Computed values

1. La6Ir2TeSe3 (C2/m), (001)-oriented surface, Te termination above La: r2SCAN+rVV10 work function 4.41 eV
2. Pd1−xPtx (x = 0.508) (Fm-3m), randomly mixed alloy: r²SCAN mean abs. μ_spin in Pt spheres 0.36 μB, mean abs. μ_spin in Pd spheres 0.32 μB
3. Bi2TeSe2 (R3m): r2SCAN+rVV10 calculated monolayer bandgap Eg 1.21 eV, calculated monolayer direct band gap 1.53 eV
4. CaAgSbTe3 (P21/m), point defect Va(Ag), under the most favorable growth conditions for the defect: r2SCAN+rVV10 with HSE06 band edges formation energy (EF = Eg/2) 0.18 eV
5. bismuth magnesium selenide Bi2MgSe4 (R-3m), point defect H(i), under the most favorable growth conditions for the defect: r2SCAN+rVV10 with HSE06 band edges defect formation energy of the +1 charge state for EF at the valence band edge 0.86 eV, defect formation energy of the -1 charge state for EF at the valence band edge 2.62 eV
6. Zn2SnGeN4 (I-4), (101)-oriented surface, a half-occupied layer of Zn termination above N and Sn and, on the other side, a half-occupied layer of Zn termination above N and Zn: r²SCAN averaged surface energy E_surf 2.25 J m⁻², tensile surface stress averaged over both faces and all in-plane directions 0.0 N/m
7. C10H14CuIS2 (C2/m): r2SCAN+rVV10 calculated band-gap energy 2.17 eV
8. BiO(IO3) (Pca21): r2SCAN+rVV10 with HSE06 band edges p-type pinning level above the valence band edge 1.09 eV, EC − EF at the n-type dopability limit 1.30 eV
9. Zr4O (R-3), (01-12) surface, ending in 2 Zr over 2 Zr and 2 O: r²SCAN work function 3.11 eV
10. C12H10N2O4SZn (C2/c): r2SCAN+rVV10 shortest H–C bond length 1.08 angstrom, shortest N–C bond length 1.34 angstrom, nearest-neighbour spacing d(C–C) 1.35 angstrom, shortest O–S bond length 1.46 angstrom, shortest Zn–O bond length 1.94 angstrom
11. InAsSe3 (Cmc21), point defect Mg(In), under the most favorable growth conditions for the defect: r2SCAN+rVV10 with HSE06 band edges formation energy (EF = Eg/2) 0.12 eV
12. copper indium aluminum telluride Cu2InAlTe4 (I-4), point defect Fe(Cu), Wyckoff position 2c at (0, 0.5, 0.25): r2SCAN+rVV10 with HSE06 band edges donor level (+/0) above Ev 0.62 eV, donor level (+/0) below Ec 0.93 eV
13. BaGaAlTe4 (P4/nbm), F on Te's site, in the growth that favours it most: r2SCAN+rVV10 with HSE06 band edges defect formation energy of the +1 charge state for EF at the valence band edge 0.75 eV, defect formation energy of the -1 charge state for EF at the valence band edge 3.42 eV
14. HfMn6Sn6 (P6/mmm), Hf and Sn on each other's sites, charge: 0: r²SCAN formation energy of a pair of neighbouring anti-site defects 1.28 eV
15. 4H-ZnS (P63mc), point defect Va(S), Wyckoff position 2b at (1/3, 2/3, 0.44): r2SCAN with HSE06 band edges zero-phonon line for hole capture in charge state +1 1.99 eV, Franck–Condon relaxation energy on hole trapping by the +1 charge state 1.19 eV, avg. phonon energy (h⁺ capture at q = +1) 17 meV, lower-bound estimate of the Huang–Rhys parameter S for hole trapping in charge state +1 71.5, classical barrier for nonradiative hole capture in charge state +1 0.14 eV, PL peak position for radiative hole capture by the +1 charge state 0.81 eV
16. Mg2AsN3 (Cmc21), Si on As's site: r2SCAN with HSE06 band edges (remark: further charges may be stable) zero-phonon line energy E_ZPL for capture of an electron by the defect with charge 0 2.90 eV, reorganization energy for electron capture by the q = 0 defect 0.65 eV, average phonon energy ⟨ħω⟩ for electron trapping at a defect of charge 0 72 meV, lower limit of the Huang-Rhys parameter for electron capture at q = 0 9.0, configuration-coordinate crossing-point barrier for electron capture by the 0 charge state 1.95 eV, emission peak energy for radiative electron capture in charge state 0 2.25 eV
17. BaCuSeF (P4/nmm), Pm on Cu's site: r2SCAN with HSE06 band edges emission FWHM at 300 K for hole capture in charge state +1 0.33 eV
18. barium manganese platinum oxide Ba3Mn2PtO9 (R-3m), (10-11)-oriented surface, a half-occupied layer of BaO termination above Ba: r2SCAN+U change in distance of the outermost O atoms from the slab midplane on relaxation -0.23 angstrom, change in distance of the outermost Ba atoms from the slab midplane on relaxation -0.24 angstrom
19. thallium actinium iodide TlAcI (R-3m): HSE06 calculated monolayer bandgap Eg 0.80 eV
20. breyite (CaSiO3) (P-1), (001)-oriented surface, 2 O termination above O, from the bulk band edges: r²SCAN ionisation energy 6.53 eV
21. magnesium zinc selenide MgZnSe2 (P3m1), point defect Va(Mg): r2SCAN+rVV10 with HSE06 band edges FWHM at 300 K of the luminescence from electron capture by a centre of charge -1 0.34 eV
22. Zn2SeS (P3m1), point defect Va(Zn), 1a site at (0, 0, 0): r2SCAN with HSE06 band edges zero-phonon line energy E_ZPL for capture of an electron by the defect with charge -1 1.77 eV, reorganization energy for electron capture by the q = -1 defect 0.44 eV, average phonon energy ⟨ħω⟩ for electron trapping at a defect of charge -1 21 meV, lower limit of the Huang-Rhys parameter for electron capture at q = -1 20.7, configuration-coordinate crossing-point barrier for electron capture by the -1 charge state 1.01 eV, emission peak energy for radiative electron capture in charge state -1 1.33 eV
23. gallium phosphide GaP, Si(Ga)–Te(P) complex: HSE06 metastable double donor level (2+/+) above Ev 1.61 eV, metastable double donor level (2+/+) below Ec 0.63 eV, metastable donor level (+/0) above Ev 1.35 eV, metastable donor level (+/0) below Ec 0.89 eV
24. Mg2CdSeS2 (Cmc21), point defect H(i), under the most favorable growth conditions for the defect: r2SCAN+rVV10 with HSE06 band edges defect formation energy of the +1 charge state for EF at the valence band edge 0.01 eV, defect formation energy of the -1 charge state for EF at the valence band edge 4.44 eV